Computed values

DFT (r2SCAN) predicts that Mg$_2$Al$_3$B$_{10}$ (P6/mmm) has a crystal density of 2.99 g/cc, an energy relative to the most stable decomposition products of 0 meV/atom, a cohesive energy E$_c$ of 5.23 eV per atom and a DOS at the Fermi level of 0.09 per eV per atom.